First-principles data

We ran r2SCAN+rVV10 on amorphous Si39Ge26Te35 (remark: a learned potential made the glass; its conductivities tend to be high) and found that its Cahill-Pohl minimum thermal conductivity at 300 K is 0.43 W/(m K), its Cahill-Pohl minimum thermal conductivity at high temperature is 0.45 W/(m K), its longitudinal speed of sound is 3.43 km/s and its transverse speed of sound is 1.97 km/s.
When a-Hf–Sc–O (27 at.% Hf, 7.6 at.% Sc and 65.4 at.% O) is calculated with r2SCAN+rVV10 (remark: a learned potential made the glass), the Cahill-Pohl minimum thermal conductivity at 300 K is 0.94 W/(m K), the Cahill-Pohl minimum thermal conductivity at high temperature is 1.1 W/(m K), the longitudinal speed of sound is 4.96 km/s and the transverse speed of sound is 2.56 km/s.
When amorphous Sb20Ge18Se62 is calculated with r2SCAN+rVV10 (remark: a learned potential made the glass; its conductivities tend to be high), the Cahill-Pohl minimum thermal conductivity at 300 K is 0.27 W/(m K), the Cahill-Pohl minimum thermal conductivity at high temperature is 0.27 W/(m K), the longitudinal speed of sound is 2.25 km/s and the transverse speed of sound is 1.23 km/s.
When a-Hf–La–O (22.4 at.% Hf, 13.1 at.% La and 64.5 at.% O) is calculated with r2SCAN+rVV10 (remark: a learned potential made the glass), the Cahill-Pohl minimum thermal conductivity at 300 K is 0.80 W/(m K), the Cahill-Pohl minimum thermal conductivity at high temperature is 0.88 W/(m K), the longitudinal speed of sound is 4.55 km/s and the transverse speed of sound is 2.30 km/s.
When a-AgSe3 is calculated with r2SCAN+rVV10 (remark: a learned potential made the glass; its conductivities tend to be high), the Cahill-Pohl minimum thermal conductivity at 300 K is 0.34 W/(m K), the Cahill-Pohl minimum thermal conductivity at high temperature is 0.34 W/(m K), the longitudinal speed of sound is 2.66 km/s and the transverse speed of sound is 1.30 km/s.
We ran r2SCAN+rVV10 on a-Hf29.3Si4O66.7 (remark: a learned potential made the glass) and found that its Cahill-Pohl minimum thermal conductivity at 300 K is 0.92 W/(m K), its Cahill-Pohl minimum thermal conductivity at high temperature is 1.0 W/(m K), its longitudinal speed of sound is 4.80 km/s and its transverse speed of sound is 2.49 km/s.
We ran r2SCAN+rVV10 on a-AsSbTe (atomic ratio As:Sb:Te = 20:27:53) (remark: a learned potential made the glass; its conductivities tend to be high) and found that its Cahill-Pohl minimum thermal conductivity at 300 K is 0.24 W/(m K), its Cahill-Pohl minimum thermal conductivity at high temperature is 0.25 W/(m K), its longitudinal speed of sound is 2.23 km/s and its transverse speed of sound is 1.19 km/s.
When a-Si–Al–Hf–O (14.1 at.% Si, 10.9 at.% Al, 10.2 at.% Hf and 64.9 at.% O) is calculated with r2SCAN+rVV10 (remark: a learned potential made the glass), the Cahill-Pohl minimum thermal conductivity at 300 K is 1.0 W/(m K), the Cahill-Pohl minimum thermal conductivity at high temperature is 1.1 W/(m K), the longitudinal speed of sound is 5.31 km/s and the transverse speed of sound is 2.92 km/s.
We ran r2SCAN+rVV10 on a-SiBC:H (37 at.% Si, 18 at.% B, 5 at.% C and 40 at.% H, 2.195 g/cm3) (remark: a learned potential made the glass; the alloy has partly unmixed) and found that its Cahill-Pohl minimum thermal conductivity at 300 K is 1.5 W/(m K), its Cahill-Pohl minimum thermal conductivity at high temperature is 2.0 W/(m K), its longitudinal speed of sound is 7.99 km/s and its transverse speed of sound is 4.34 km/s.
When a-GaAsSe (atomic ratio Ga:As:Se = 28:36:36) is calculated with r2SCAN+rVV10 (remark: a learned potential made the glass; its conductivities tend to be high), the Cahill-Pohl minimum thermal conductivity at 300 K is 0.42 W/(m K), the Cahill-Pohl minimum thermal conductivity at high temperature is 0.43 W/(m K), the longitudinal speed of sound is 3.18 km/s and the transverse speed of sound is 1.79 km/s.
When amorphous Ge19Te73Se8 is calculated with r2SCAN+rVV10 (remark: a learned potential made the glass; its conductivities tend to be high), the Cahill-Pohl minimum thermal conductivity at 300 K is 0.22 W/(m K), the Cahill-Pohl minimum thermal conductivity at high temperature is 0.22 W/(m K), the longitudinal speed of sound is 2.08 km/s and the transverse speed of sound is 1.11 km/s.
We ran r2SCAN+rVV10 on a-AsSbSe (atomic ratio As:Sb:Se = 19:42:39) (remark: a learned potential made the glass; its conductivities tend to be high) and found that its Cahill-Pohl minimum thermal conductivity at 300 K is 0.29 W/(m K), its Cahill-Pohl minimum thermal conductivity at high temperature is 0.30 W/(m K), its longitudinal speed of sound is 2.43 km/s and its transverse speed of sound is 1.33 km/s.
We ran r2SCAN+rVV10 on a-Ta–Y–Hf–O (18.5 at.% Ta, 9.9 at.% Y, 3.5 at.% Hf and 68.1 at.% O) (remark: a learned potential made the glass) and found that its Cahill-Pohl minimum thermal conductivity at 300 K is 0.85 W/(m K), its Cahill-Pohl minimum thermal conductivity at high temperature is 0.93 W/(m K), its longitudinal speed of sound is 4.57 km/s and its transverse speed of sound is 2.40 km/s.
When amorphous Si58Al33Ca9 oxide is calculated with r2SCAN+rVV10 (remark: a learned potential made the glass), the Cahill-Pohl minimum thermal conductivity at 300 K is 1.1 W/(m K), the Cahill-Pohl minimum thermal conductivity at high temperature is 1.3 W/(m K), the longitudinal speed of sound is 6.13 km/s and the transverse speed of sound is 3.53 km/s.
We ran r2SCAN+rVV10 on a-Sn–Ge–In–Zn–O (17.4 at.% Sn, 7.2 at.% Ge, 5.8 at.% In, 5.8 at.% Zn and 63.8 at.% O) (remark: a learned potential made the glass) and found that its Cahill-Pohl minimum thermal conductivity at 300 K is 0.98 W/(m K), its Cahill-Pohl minimum thermal conductivity at high temperature is 1.1 W/(m K), its longitudinal speed of sound is 5.29 km/s and its transverse speed of sound is 2.73 km/s.
We ran r2SCAN+rVV10 on a-ZrSiO4 (remark: a learned potential made the glass) and found that its Cahill-Pohl minimum thermal conductivity at 300 K is 1.0 W/(m K), its Cahill-Pohl minimum thermal conductivity at high temperature is 1.1 W/(m K), its longitudinal speed of sound is 5.43 km/s and its transverse speed of sound is 3.05 km/s.
When a-In28.1Ga9.1Sn2.4O60.5 is calculated with r2SCAN+rVV10 (remark: a learned potential made the glass), the Cahill-Pohl minimum thermal conductivity at 300 K is 0.91 W/(m K), the Cahill-Pohl minimum thermal conductivity at high temperature is 1.0 W/(m K), the longitudinal speed of sound is 5.06 km/s and the transverse speed of sound is 2.52 km/s.
We ran r2SCAN+rVV10 on a-In–Sn–Ga–Al–O (19 at.% In, 10.2 at.% Sn, 5.3 at.% Ga, 3.4 at.% Al and 62 at.% O) (remark: a learned potential made the glass) and found that its Cahill-Pohl minimum thermal conductivity at 300 K is 0.93 W/(m K), its Cahill-Pohl minimum thermal conductivity at high temperature is 1.0 W/(m K), its longitudinal speed of sound is 5.18 km/s and its transverse speed of sound is 2.59 km/s.
When a-Hf–Sc–Si–O–N (30.5 at.% Hf, 4.5 at.% Sc, 2.2 at.% Si, 43.9 at.% O and 18.8 at.% N) is calculated with r2SCAN+rVV10 (remark: a learned potential made the glass), the Cahill-Pohl minimum thermal conductivity at 300 K is 0.90 W/(m K), the Cahill-Pohl minimum thermal conductivity at high temperature is 1.0 W/(m K), the longitudinal speed of sound is 4.78 km/s and the transverse speed of sound is 2.47 km/s.
When a-Si–Ca–La–O (20.8 at.% Si, 13.5 at.% Ca, 4.2 at.% La and 61.5 at.% O) is calculated with r2SCAN+rVV10 (remark: a learned potential made the glass), the Cahill-Pohl minimum thermal conductivity at 300 K is 0.99 W/(m K), the Cahill-Pohl minimum thermal conductivity at high temperature is 1.1 W/(m K), the longitudinal speed of sound is 5.62 km/s and the transverse speed of sound is 3.01 km/s.
We ran r2SCAN+rVV10 on a-Si–Mg–O–N (33.2 at.% Si, 9.9 at.% Mg, 18.2 at.% O and 38.7 at.% N) (remark: a learned potential made the glass) and found that its Cahill-Pohl minimum thermal conductivity at 300 K is 1.5 W/(m K), its Cahill-Pohl minimum thermal conductivity at high temperature is 2.1 W/(m K), its longitudinal speed of sound is 8.67 km/s and its transverse speed of sound is 5.01 km/s.
We ran r2SCAN+rVV10 on a-Y–Hf–O (36.7 at.% Y, 2.8 at.% Hf and 60.6 at.% O) (remark: a learned potential made the glass) and found that its Cahill-Pohl minimum thermal conductivity at 300 K is 0.93 W/(m K), its Cahill-Pohl minimum thermal conductivity at high temperature is 1.1 W/(m K), its longitudinal speed of sound is 5.48 km/s and its transverse speed of sound is 2.82 km/s.
We ran r2SCAN+rVV10 on a-Hf–Zr–O–N (26.9 at.% Hf, 7.2 at.% Zr, 61.3 at.% O and 4.6 at.% N) (remark: a learned potential made the glass) and found that its Cahill-Pohl minimum thermal conductivity at 300 K is 0.93 W/(m K), its Cahill-Pohl minimum thermal conductivity at high temperature is 1.0 W/(m K), its longitudinal speed of sound is 4.90 km/s and its transverse speed of sound is 2.52 km/s.
When a-GeAsTeS (atomic ratio Ge:As:Te:S = 36:28:26:10) is calculated with r2SCAN+rVV10 (remark: a learned potential made the glass; its conductivities tend to be high), the Cahill-Pohl minimum thermal conductivity at 300 K is 0.36 W/(m K), the Cahill-Pohl minimum thermal conductivity at high temperature is 0.37 W/(m K), the longitudinal speed of sound is 2.84 km/s and the transverse speed of sound is 1.61 km/s.